Simulation summary

LDA on r2SCAN+rVV10 geometries predicts that an unsupported (100) nanosheet comprising 6 cationic layers of orthorhombic Pca21-ZrO2 (polar axis c, 1×2 cell, bare, doped with 2 Gd for Zr and 1 O vacancy per 51 Å² cell, dopants in the second cation layer) (remark: the same calculation in r2SCAN+rVV10 missed its lab check; the doped film is only metastable; the doped film is only metastable with the dopants in the middle) has a segregation energy relative to the film center (negative if favorable) of -0.182 eV per Gd.

r2SCAN on r2SCAN+rVV10 geometries predicts that an unsupported (100) nanosheet comprising 6 cationic layers of orthorhombic Pca21-HfO2 (polar axis c, 1×2 cell, bare, doped with 2 Gd for Hf and 1 O vacancy per 51 Å² cell, dopants in the outermost cation layer) (remark: the same calculation in r2SCAN+rVV10 missed its lab check; the doped film is only metastable; the doped film is only metastable with the dopants in the middle) has a segregation energy relative to the film center (negative if favorable) of -0.709 eV per Gd.